## TaScBa2S6 [#14], CB electrons
HSE06 + spin-orbit coupling results
Seebeck coefficient (1e+18 cm⁻³ doping, 600 K): -651 μV/K
Seebeck coefficient (1e+19 cm⁻³ doping, 600 K): -453 μV/K
Seebeck coefficient (1e+20 cm⁻³ doping, 600 K): -259 μV/K
Seebeck coefficient (1e+21 cm⁻³ doping, 600 K): -81 μV/K

## Bi2TeS2 [#160], CB electrons
r²SCAN + spin-orbit coupling results
remark: The undoped crystal's own electrons and holes change the coefficient by 10 μV/K or more up to 10¹⁹ per cm³ at 600 K and up to 10¹⁹ at 900 K, and the second set's often at heavier doping and lower temperature too. Those values hang on the gap, and on giving electrons and holes the same relaxation time. r2SCAN usually makes a gap too narrow. HSE06 gives these bands a gap of 0.31 eV
Seebeck coefficient (1e+18 cm⁻³ doping, 600 K): -111 μV/K
Seebeck coefficient (1e+19 cm⁻³ doping, 600 K): -190 μV/K
Seebeck coefficient (1e+20 cm⁻³ doping, 600 K): -104 μV/K

## LaAuO [P4/nmm], holes
r²SCAN + spin-orbit coupling results
remark: The undoped crystal's own electrons and holes change the coefficient by 10 μV/K or more up to 10¹⁹ per cm³ at 600 K and up to 10²⁰ at 900 K, and the second set's often at heavier doping and lower temperature too. Those values, of which some even have their sign reversed, hang on the gap, and on giving electrons and holes the same relaxation time. r2SCAN usually makes a gap too narrow. HSE06 gives these bands a gap of 0.34 eV
Seebeck coefficient (1e+18 cm⁻³ doping, 600 K): -57 μV/K
Seebeck coefficient (1e+19 cm⁻³ doping, 600 K): 362 μV/K
Seebeck coefficient (1e+20 cm⁻³ doping, 600 K): 232 μV/K
Seebeck coefficient (1e+21 cm⁻³ doping, 600 K): 125 μV/K

## PtZrGe [#62], hole carriers
HSE06 + spin-orbit coupling results
Seebeck coefficient (1e+18 cm⁻³ doping, 600 K): -24 μV/K
Seebeck coefficient (1e+19 cm⁻³ doping, 600 K): -23 μV/K
Seebeck coefficient (1e+20 cm⁻³ doping, 600 K): -3 μV/K
Seebeck coefficient (1e+21 cm⁻³ doping, 600 K): 68 μV/K

## Nb6Ba3Si4O26 [#189], hole carriers
r²SCAN + spin-orbit coupling results
remark: The holes are so heavy that they may hop rather than move in bands, which the calculation assumes
Seebeck coefficient (1e+18 cm⁻³ doping, 600 K): 811 μV/K
Seebeck coefficient (1e+19 cm⁻³ doping, 600 K): 613 μV/K
Seebeck coefficient (1e+20 cm⁻³ doping, 600 K): 414 μV/K
Seebeck coefficient (1e+21 cm⁻³ doping, 600 K): 210 μV/K

## In3AsTeSe2 [#8], CB electrons
HSE06 + spin-orbit coupling results
Seebeck coefficient (1e+18 cm⁻³ doping, 600 K): -319 μV/K
Seebeck coefficient (1e+19 cm⁻³ doping, 600 K): -145 μV/K
Seebeck coefficient (1e+20 cm⁻³ doping, 600 K): -55 μV/K

## Ag2SrSiSe4 [#23], CB electrons
r²SCAN + spin-orbit coupling results
remark: The undoped crystal's own electrons and holes change the coefficient by 10 μV/K or more up to 10¹⁸ per cm³ at 900 K, and the second set's often at heavier doping and lower temperature too. Those values hang on the gap, and on giving electrons and holes the same relaxation time. r2SCAN usually makes a gap too narrow. HSE06 gives these bands a gap of 0.97 eV
Seebeck coefficient (1e+18 cm⁻³ doping, 600 K): -399 μV/K
Seebeck coefficient (1e+19 cm⁻³ doping, 600 K): -214 μV/K
Seebeck coefficient (1e+20 cm⁻³ doping, 600 K): -82 μV/K

## LuAuGe [P63mc], electrons
r²SCAN + spin-orbit coupling results
remark: The undoped crystal's own electrons and holes change the coefficient by 10 μV/K or more up to 10²¹ per cm³ at 300 K, up to 10²¹ at 600 K and up to 10²¹ at 900 K, and the second set's often at heavier doping and lower temperature too. Those values hang on the overlap, and on giving electrons and holes the same relaxation time. r2SCAN can close a real gap
Seebeck coefficient (1e+18 cm⁻³ doping, 600 K): -50 μV/K
Seebeck coefficient (1e+19 cm⁻³ doping, 600 K): -51 μV/K
Seebeck coefficient (1e+20 cm⁻³ doping, 600 K): -64 μV/K
Seebeck coefficient (1e+21 cm⁻³ doping, 600 K): -90 μV/K

## MoBi2O6 [#64], hole carriers
r²SCAN + spin-orbit coupling results
remark: The undoped crystal's own electrons and holes change the coefficient by 10 μV/K or more up to 10¹⁹ per cm³ at 600 K and up to 10²⁰ at 900 K, and the second set's often at heavier doping and lower temperature too. Those values, of which some even have their sign reversed, hang on the gap, and on giving electrons and holes the same relaxation time. r2SCAN usually makes a gap too narrow. HSE06 gives these bands a gap of 1.02 eV
Seebeck coefficient (1e+18 cm⁻³ doping, 600 K): -258 μV/K
Seebeck coefficient (1e+19 cm⁻³ doping, 600 K): 255 μV/K
Seebeck coefficient (1e+20 cm⁻³ doping, 600 K): 410 μV/K
Seebeck coefficient (1e+21 cm⁻³ doping, 600 K): 220 μV/K

## α-VNaO3 [#15], CB electrons
r²SCAN + spin-orbit coupling results
remark: The electrons are so heavy that they may hop rather than move in bands, which the calculation assumes
Seebeck coefficient (1e+18 cm⁻³ doping, 600 K): -892 μV/K
Seebeck coefficient (1e+19 cm⁻³ doping, 600 K): -694 μV/K
Seebeck coefficient (1e+20 cm⁻³ doping, 600 K): -495 μV/K
Seebeck coefficient (1e+21 cm⁻³ doping, 600 K): -295 μV/K

## ordered Ba1.5Ca0.5SnO3 [#164], CB electrons
r²SCAN + spin-orbit coupling results
Seebeck coefficient (1e+18 cm⁻³ doping, 600 K): -637 μV/K
Seebeck coefficient (1e+19 cm⁻³ doping, 600 K): -440 μV/K
Seebeck coefficient (1e+20 cm⁻³ doping, 600 K): -255 μV/K
Seebeck coefficient (1e+21 cm⁻³ doping, 600 K): -122 μV/K

## Ca5Ge3O11 [#2], hole carriers
r²SCAN + spin-orbit coupling results
remark: The holes are so heavy that they may hop rather than move in bands, which the calculation assumes
Seebeck coefficient (1e+18 cm⁻³ doping, 600 K): 758 μV/K
Seebeck coefficient (1e+19 cm⁻³ doping, 600 K): 559 μV/K
Seebeck coefficient (1e+20 cm⁻³ doping, 600 K): 361 μV/K
Seebeck coefficient (1e+21 cm⁻³ doping, 600 K): 168 μV/K

## Ag5YBa2S6 [#12], CB electrons
HSE06 + spin-orbit coupling results
Seebeck coefficient (1e+18 cm⁻³ doping, 600 K): -533 μV/K
Seebeck coefficient (1e+19 cm⁻³ doping, 600 K): -338 μV/K
Seebeck coefficient (1e+20 cm⁻³ doping, 600 K): -160 μV/K
Seebeck coefficient (1e+21 cm⁻³ doping, 600 K): -35 μV/K

## ordered GeSe0.8S0.2 [#12], hole carriers
HSE06 + spin-orbit coupling results
Seebeck coefficient (1e+18 cm⁻³ doping, 600 K): 134 μV/K
Seebeck coefficient (1e+19 cm⁻³ doping, 600 K): 159 μV/K
Seebeck coefficient (1e+20 cm⁻³ doping, 600 K): 82 μV/K

## HgMg2Se3 [#9], hole carriers
r²SCAN + spin-orbit coupling results
Seebeck coefficient (1e+18 cm⁻³ doping, 600 K): 676 μV/K
Seebeck coefficient (1e+19 cm⁻³ doping, 600 K): 478 μV/K
Seebeck coefficient (1e+20 cm⁻³ doping, 600 K): 285 μV/K
Seebeck coefficient (1e+21 cm⁻³ doping, 600 K): 114 μV/K

## Bi2Ca2O2S3 [#12], CB electrons
r²SCAN + spin-orbit coupling results
Seebeck coefficient (1e+18 cm⁻³ doping, 600 K): -673 μV/K
Seebeck coefficient (1e+19 cm⁻³ doping, 600 K): -475 μV/K
Seebeck coefficient (1e+20 cm⁻³ doping, 600 K): -276 μV/K
Seebeck coefficient (1e+21 cm⁻³ doping, 600 K): -78 μV/K

## Cd2BiAg3O6 [#12], hole carriers
HSE06 + spin-orbit coupling results
Seebeck coefficient (1e+18 cm⁻³ doping, 600 K): 740 μV/K
Seebeck coefficient (1e+19 cm⁻³ doping, 600 K): 584 μV/K
Seebeck coefficient (1e+20 cm⁻³ doping, 600 K): 386 μV/K
Seebeck coefficient (1e+21 cm⁻³ doping, 600 K): 186 μV/K

## LaBa2SbO6 [#148], hole carriers
r²SCAN + spin-orbit coupling results
Seebeck coefficient (1e+18 cm⁻³ doping, 600 K): 843 μV/K
Seebeck coefficient (1e+19 cm⁻³ doping, 600 K): 645 μV/K
Seebeck coefficient (1e+20 cm⁻³ doping, 600 K): 446 μV/K
Seebeck coefficient (1e+21 cm⁻³ doping, 600 K): 247 μV/K

## Sb3AsTe6 [#11], hole carriers
HSE06 + spin-orbit coupling results
Seebeck coefficient (1e+18 cm⁻³ doping, 600 K): -162 μV/K
Seebeck coefficient (1e+19 cm⁻³ doping, 600 K): 98 μV/K
Seebeck coefficient (1e+20 cm⁻³ doping, 600 K): 230 μV/K
Seebeck coefficient (1e+21 cm⁻³ doping, 600 K): 70 μV/K

## Ag3AsS4 [#31], hole carriers
r²SCAN + spin-orbit coupling results
remark: The undoped crystal's own electrons and holes change the coefficient by 10 μV/K or more up to 10¹⁹ per cm³ at 900 K, and the second set's often at heavier doping and lower temperature too. Those values hang on the gap, and on giving electrons and holes the same relaxation time. r2SCAN usually makes a gap too narrow. HSE06 gives these bands a gap of 1.56 eV
Seebeck coefficient (1e+18 cm⁻³ doping, 600 K): 689 μV/K
Seebeck coefficient (1e+19 cm⁻³ doping, 600 K): 493 μV/K
Seebeck coefficient (1e+20 cm⁻³ doping, 600 K): 299 μV/K
Seebeck coefficient (1e+21 cm⁻³ doping, 600 K): 129 μV/K

## antifluorite Rb2Se [#225], hole carriers
r²SCAN + spin-orbit coupling results
remark: The holes are so heavy that they may hop rather than move in bands, which the calculation assumes
Seebeck coefficient (1e+18 cm⁻³ doping, 600 K): 828 μV/K
Seebeck coefficient (1e+19 cm⁻³ doping, 600 K): 629 μV/K
Seebeck coefficient (1e+20 cm⁻³ doping, 600 K): 431 μV/K
Seebeck coefficient (1e+21 cm⁻³ doping, 600 K): 235 μV/K

## PtLa2O4 [#64], CB electrons
HSE06 + spin-orbit coupling results
Seebeck coefficient (1e+18 cm⁻³ doping, 600 K): -627 μV/K
Seebeck coefficient (1e+19 cm⁻³ doping, 600 K): -428 μV/K
Seebeck coefficient (1e+20 cm⁻³ doping, 600 K): -230 μV/K
Seebeck coefficient (1e+21 cm⁻³ doping, 600 K): -54 μV/K

## ReO2F3 [#14], hole carriers
r²SCAN + spin-orbit coupling results
remark: The holes are so heavy that they may hop rather than move in bands, which the calculation assumes
Seebeck coefficient (1e+18 cm⁻³ doping, 600 K): 871 μV/K
Seebeck coefficient (1e+19 cm⁻³ doping, 600 K): 673 μV/K
Seebeck coefficient (1e+20 cm⁻³ doping, 600 K): 474 μV/K
Seebeck coefficient (1e+21 cm⁻³ doping, 600 K): 276 μV/K

## SiAsTe3 [#148], CB electrons
r²SCAN + spin-orbit coupling results
remark: The undoped crystal's own electrons and holes change the coefficient by 10 μV/K or more up to 10¹⁹ per cm³ at 900 K, and the second set's often at heavier doping and lower temperature too. Those values hang on the gap, and on giving electrons and holes the same relaxation time. r2SCAN usually makes a gap too narrow. HSE06 gives these bands a gap of 0.89 eV
Seebeck coefficient (1e+18 cm⁻³ doping, 600 K): -529 μV/K
Seebeck coefficient (1e+19 cm⁻³ doping, 600 K): -345 μV/K
Seebeck coefficient (1e+20 cm⁻³ doping, 600 K): -186 μV/K
Seebeck coefficient (1e+21 cm⁻³ doping, 600 K): -67 μV/K